Calculated properties

According to LAK on r2SCAN geometries, an In atom (bonded to 5 O; to 6 O without the defect; 2.47 Å from the defect) at an O vacancy (charge +2; the missing O was bonded to 2 In and 1 Zn; nearest metals Zn at 2.0 Å, In at 2.4 Å, In at 2.5 Å, In at 3.4 Å and In at 3.5 Å) in amorphous multicomponent oxide with In, Ga and Zn cations in a mole ratio of 5:1:3 (remark: such values missed their lab check, which had only other elements; a learned potential made the glass) has a ¹¹⁵In quadrupole coupling C_Q (eQV_zz/h) of 298 MHz. According to r2SCAN+rVV10, HfO2 in the polar orthorhombic Pca2_1 structure with Gd replacing 12.5% and Ce replacing 6.25% of the cations, charge-balanced by vacancies on 3.12% of the O sites (stress-free, one Hf26Gd4Ce2O62 SQS, monodomain, 1 = long axis, 3 = polarization direction with fluorite as the nonpolar reference) (remark: not checked against measurements; the polar phase is strongly distorted) has an e33 of -0.51 C/m², an e31 of -0.41 C/m², an e32 of -0.63 C/m², an e15 of 0.20 C/m² and an e24 of 0.52 C/m². According to r2SCAN+rVV10, the reaction O-H* + B2H6 → O-B2H5* + H2 on non-crystalline Al2O3 with 7.2 surface OH groups per square nanometer (supercell area of 1.11 nm²) (remark: not checked against measurements; one patch of a glass that a learned potential made; the slab has a lower form) has a reaction energy including product desorption, relative to the separated reactants, with the surface annealed of -0.79 eV. According to HSE, an O vacancy with added NH near the interface of amorphous SiO2 on amorphous InGaZnO4 (in the amorphous InGaZnO4, 1.3 Å away from interface 1) (remark: one site in one model; the passivant doesn't stay bonded at the defect; includes a wider rearrangement of the stack; this method missed its lab check) has a thermodynamic charge-state transition energy (+3/0) measured from the valence band top of amorphous InGaZnO4 of 1.20 eV. According to rev-vdW-DF2//r2SCAN+rVV10, the reaction [C4H9S]* + TiCl4 → Cl* + [C4H9S]TiCl3* at a full inhibitor layer of butanethiol (bound by BuSH → C4H9S* + ½ H2; 5.6 per nm²) on bare (100) face of TiN (supercell area of 1.78 nm²) (remark: not checked against measurements; a higher saddle may lie on the way; from a constrained structure, not a true saddle; the reference layer relaxed to a lower form; the top may be a constrained point on the way into the layer) has a transition-state energy relative to the separated reactants of 2.61 eV. According to RPBE//rev-vdW-DF2, SiF3CH3 adsorbed on the Ir (111) facet (remark: the same calculation in rev-vdW-DF2 missed its lab check) has an adsorption energy, with more negative values meaning stronger binding of 0.17 eV and a ΔE_form (ref. CH4(g), SiH4(g), HF(g), H2(g)) of -3.20 eV. According to r2SCAN+rVV10, wurtzite AlN with Y on 8.33% of the cation sites, with the dopants filling whole columns along c (stress-free, Al44Y4N48 cell) has a mass density ρ of 3.522 g cm⁻³, an effective polar phonon frequency perpendicular to the c axis of 634 cm^-1 and an effective polar phonon frequency parallel to c of 576 cm^-1. According to RPBE//rev-vdW-DF2, HCO adsorbed on the Si-terminated TaSi2(10-12) surface (remark: the same calculation in rev-vdW-DF2 missed its lab check) has a formation energy relative to CH4(g), H2O(g) and H2(g) of 1.93 eV. According to DD-PBE0 on HSE06 geometries, a complex of nitrogen incorporated on the oxygen sublattice and phosphorus incorporated on the silicon sublattice in low quartz (SiO2) (charge +1, spin 1/2, about C1 symmetry, nucleus: N with 1 P at 1.62 Å and 1 Si at 1.75 Å, part of the defect and with the most spin) (remark: the sign means little, as η is near 1) has a ¹⁴N nuclear quadrupole coupling constant of 5.36 MHz. According to CCSD(T)//ωB97X-D3(BJ), the gas-phase ion-pair dissociation e⁻ + As(O)H → AsH⁺ + O⁻ + e⁻ (remark: not checked against measurements) has a thermochemical reaction threshold ΔE(0 K) of 12.81 eV. According to GGA-PBEsol, O diffusion along the Σ3 (111)[1-10] symmetric tilt grain boundary in fcc Al (remark: the same calculation in r2SCAN missed its lab check) has a segregation energy from the Al lattice interior, most stable bulk site as reference (negative = stable segregation) of 0.00 eV. According to transition-state theory on HSE06-D3(BJ)//r2SCAN+rVV10, the reaction Cl* + H* → HCl(g) (recombinative desorption) at neighbouring atoms of two dimers in one row (Si-Cl and Sn-H) on otherwise uncovered silicon (001) surface with 2×1 periodicity (surface supercell of 2.36 nm²) (remark: r2SCAN+rVV10 missed its lab check on barriers; a state with two lone dangling bonds may have a lower, spin-polarized form; the saddle may be that of another motion) has a log₁₀ of the first-order rate constant for barrier crossing at 400 °C, in s⁻¹ of 0.8, a log₁₀ of the first-order rate constant for barrier crossing at 600 °C, in s⁻¹ of 3.8, a log₁₀ of the first-order rate constant for barrier crossing at 800 °C, in s⁻¹ of 5.7 and a log₁₀ of the first-order rate constant for barrier crossing at 1000 °C, in s⁻¹ of 7.0. According to ωB97M-V//ωB97X-D3(BJ), gaseous SiH(NEt2)2 (name: bis(diethylamido)hydridosilicon) (remark: not checked against measurements) has a vertical ionisation energy (VIE) of 6.44 eV, an adiabatic ionisation energy of 5.10 eV, a vertical electron affinity of 0.32 eV, an AEA of 1.18 eV and a vertical detachment energy of the anion of 1.98 eV. According to HSE06 + Boltzmann transport with a constant mean free path, LuOs3B2 in P6/mmm (r2SCAN structure) (remark: the same calculation in r2SCAN missed its lab check; the mean Hall coefficient's sign depends on the scattering that is assumed) has a low-field ordinary Hall constant at 295 K for a field applied along the a direction (positive if hole-like) of -0.577 ×10⁻¹⁰ m³/C, an ordinary part of the weak-field Hall coefficient at 295 K for H//c (R_H < 0 if electron-like) of 0.632 ×10⁻¹⁰ m³/C and an orientation-averaged normal Hall coefficient at 295 K (low field, negative for n-type conduction) of -0.174 ×10⁻¹⁰ m³/C. At the HSE level, a complex of scandium incorporated on the gallium sublattice and a nitrogen vacancy in wurtzite GaN in No. 186 (μ_tot(q = +3) = 0 μB, μ_tot(q = +2) = 1 μB, q = +3 in a metastable atomic configuration) (remark: the pair isn't bound at some charges; such energies were too low in their lab check) shows a vertical luminescence energy for conduction-band electron capture, initial defect charge +3 of 2.28 eV and a vertical photoionization energy for hole emission from charge state +3 of 0.93 eV. At the PBEsol on rescaled r2SCAN geometries level, a free-standing 4.04 nm thick (111) film of NiSi2 in No. 225 (39-atomic-layer slab, both surfaces Si-terminated, unrelaxed spacing of 0.78 Å to the subsurface Ni layer, T = 300 K, transport along [10-1]) (remark: not checked against measurements) shows a ballistic Landauer conductance per width of 26.5 G₀/nm, a ballistic Landauer conductance per cross-sectional area G/A of 0.508 ×10¹⁵ S/m², a bulk-normalized ballistic conductance per area of 0.869 and a fraction of bulk conductivity at the same constant scattering time of 0.695. At the r2SCAN+rVV10 level, a pseudomorphically strained Au thin film on an adsorbate-free TaC(100) substrate (remark: this method missed its lab check on wetting) shows a wetting energy per atom for monolayer 1 (relative to unstrained bulk metal, negative if wetting is favorable) of 0.63 eV, an energy change per atom on transferring metal from its unstrained bulk to monolayer 2 of -0.14 eV, an energy change per atom on transferring metal from its unstrained bulk to monolayer 3 of -0.02 eV, an areal energy cost of depositing the first monolayer from the bulk metal (negative if favorable) of 1.02 J/m² and an E_b per atom at 1 ML vs. free atoms (positive = bound) of 3.19 eV. According to rev-vdW-DF2, Br substituting for Te in free-standing monolayer GaTe (remark: not checked against measurements) has an E_f (q = 0) vs. solid Br and solid Te of 0.61 eV. At the r2SCAN-D4//ωB97X-D3(BJ) level, the gas-phase dissociative electron attachment e⁻ + Nb(O)Me3 → Nb(O)Me2⁻ + CH3 (remark: not checked against measurements; a ground state's spin is unsure) shows a thermochemical reaction threshold ΔE(0 K) of 2.05 eV. According to r²SCAN, an O atom (of a hydroxyl; neighbours Zn at 2.00 Å (which has 4 O), In at 2.33 Å (5 O), In at 2.48 Å (4 O); H at 0.971 Å; 0.97 Å from the defect) at interstitial H (charge -1; as a hydroxyl; nearest metals Zn at 2.5 Å, In at 2.8 Å, Ga at 2.9 Å, In at 2.9 Å and Ga at 3.5 Å) in reduced-density amorphous InGaZnO4 (ρ = 4.75 g cm⁻³) (remark: not checked against measurements; a learned potential made the glass; it may ionize in a larger cell; metals trap two of the electrons, and in HSE06 such forms are almost never as stable as charge +1; includes a lasting rearrangement of the glass; without the cell's charged background, about 0.2 eV higher per unit of positive charge; with the core hole its sign may differ) has an O 1s BE shift (initial state only) vs. mean O BE of the defect-free film of 0.45 eV and an O 1s binding energy shift in the initial-state approximation, relative to the same atom without the defect of 0.74 eV. According to r2SCAN-D4//ωB97X-D3(BJ), dissociative electron capture by B(AsH3) in the gas phase to form B⁻ and AsH3 (remark: not checked against measurements) has a thermochemical reaction threshold ΔE(0 K) of -0.09 eV. According to PBE0-D3(BJ) on r2SCAN+rVV10 geometries, one HCl molecule in a-SiC:H with 42 at.% H (modeled as Si40C44H60) (in the limiting constriction of one cell, whose centre lies 1.48 Å from the nearest atom of the undistorted network, shortest contact 0.96 Å for H···H) (remark: not checked against measurements; the glass is a bond-switching model; for the intact gas, which may also react with the glass; the gas reacts beyond the saddle) has an activation energy of permeability (peak of the lowest-barrier path across the glass, gas-phase reference) of 2.20 eV and a migration barrier from the lowest-energy site to the highest saddle point on the most favorable path through the glass of 2.04 eV. According to scalar-relativistic r2SCAN, the Ar–Sn pair (neutral atoms, isolated) (lowest electronic state identified) has a highest occupied molecular orbital (HOMO) energy at r = 2 Å of -3.82 eV, a highest occupied molecular orbital (HOMO) energy at r = 2.2 Å of -3.92 eV, a highest occupied molecular orbital (HOMO) energy at r = 2.4 Å of -4.02 eV, a highest occupied molecular orbital (HOMO) energy at r = 2.6 Å of -4.11 eV, a highest occupied molecular orbital (HOMO) energy at r = 2.8 Å of -4.19 eV and a highest occupied molecular orbital (HOMO) energy at r = 3 Å of -4.25 eV. According to HISS, a Si vacancy near the interface of SiO2 on the polar faces of 4H-SiC (3.2 Å into the 4H-SiC from interface 1, the Si face, (0001), of 4H-SiC against SiO2, at a site bonded to 4 C) (remark: one site in one model; the defect moves or rebonds away from this site; the same calculation in HSE06 missed its lab check) has a defect effective U parameter centered on charge state +1 of 1.41 eV, a defect effective U parameter centered on charge state 0 of -1.44 eV and a defect effective U parameter centered on charge state -1 of 1.33 eV. According to r²SCAN, filled Re3B-type V3PN (r2SCAN-optimized geometry with lattice parameters a < c < b) has an a-axis ρ₀λ figure of merit in the constant-mean-free-path approximation of 9.87 ×10⁻¹⁶ Ω m², a (ρ₀λ)_b, constant mean free path of 17.4 ×10⁻¹⁶ Ω m², a product of bulk resistivity and electron mean free path for current along c, with constant mean free path of 9.84 ×10⁻¹⁶ Ω m² and a ρ×λ figure of merit (constant mean free path, from the isotropic average of the conductivity tensor) of 11.5 ×10⁻¹⁶ Ω m². At the r²SCAN level, an excess Ru atom in non-crystalline AlN (charge 0 e, most stable site in each amorphous cell, cell-averaged) (remark: this method missed its lab check; a learned potential made the glass) shows a nearest-neighbor distance of Ru of 1.98 angstrom. According to r²SCAN, an O atom (bonded to 2 Ga and 2 Zn; 3.40 Å from the defect) at interstitial H (charge +1; as a hydroxyl; nearest metals Zn at 2.3 Å, Zn at 2.5 Å, Ga at 2.5 Å, In at 2.9 Å and Ga at 3.0 Å) in amorphous multicomponent oxide with In, Ga and Zn cations in a mole ratio of 1:1:2 (remark: such values missed their lab check; a learned potential made the glass; the sign means little, as η is near 1) has a nuclear quadrupole coupling constant C_Q of ¹⁷O of -3.31 MHz and an EFG asymmetry parameter η of 0.94. At the ωB97M-V/C-PCM//B3LYP-D4 level, Ga–O bond cleavage in the Ga silicate cluster model [Ga(OH)3-OSi(OH)3]⁻ by HF2⁻ in aqueous solution (3 additional explicit water molecules, 1 M etchant, pathway in which the metal first binds the incoming group) (remark: this method missed its lab check; continuum solvation is poor at so high a charge; the metal has fewer neighbors than in many solids, so may react far more easily than its film; the metal may hold too few waters; ωB97M-V's barriers on metals are below measured ones; forms with a further bridge, which can be much lower, were left out) shows a maximum Gibbs energy rise from the reactants or any minimum to a later transition state at 25 °C of 42.8 kJ/mol and a lg(k/s⁻¹) per bond from Eyring theory at 25 °C and c(etchant) = 1 mol/L of 5.3. At the GGA-PBEsol level, CaTiO3 in the perovskite structure with 1 Y and 1 Al substituting for Ca and Ti, respectively, per 8 f.u. (one stress-free quasi-random supercell, space group: P1, pseudocubic axes: a ≤ b ≤ c, single domain, temperature: 0 K, strain: fixed) (remark: the same calculation in r2SCAN+rVV10 missed its lab check; the cell is polar, so this may be a frozen ferroelectric's response; r2SCAN+rVV10 overestimates undoped CaTiO3's permittivity) shows a secant permittivity along a between ±1 MV/cm of 112, an induced polarization P_ind (1 MV/cm, E ∥ a, stiffer sense) of 9.41 μC/cm², a stored energy density at 1 MV/cm along a (stiffer field polarity) of 4.03 J/cm³, a P(1 MV/cm) − P(0) along a in the softer sense of 10.31 μC/cm² and a volumetric energy density on charging to 1 MV cm⁻¹ in the dielectrically softer sense along a of 4.32 J/cm³. At the PBE0-D3(BJ) level, gaseous Hf(OMe)4(OH2) shows a μ of 0.89 D, a HOMO energy level of -7.38 eV, a computed energy difference between the LUMO and the HOMO of 7.01 eV, a ZPE of 500.5 kJ/mol, a S° at T = 298 K of 584 J/(mol K) and a strongest IR band position (harmonic) of 1221 cm^-1. According to PBE0-D3(BJ)//ωB97X-D3(BJ), the gas-phase ion-pair dissociation e⁻ + AlFCl2 → AlCl2⁺ + F⁻ + e⁻ (remark: not checked against measurements) has a thermochemical reaction threshold ΔE(0 K) of 11.04 eV. According to r2SCAN+rVV10//rev-vdW-DF2, the (111) surface of Rh2Si in Pnma (outer planes as cut: Rh/Si/Si/Rh at depths of 0.0/0.6/0.8/0.9 Å, axes: 5.5 × 3.9 × 7.4 Å) (remark: not checked against measurements) has a workfunction of 4.53 eV.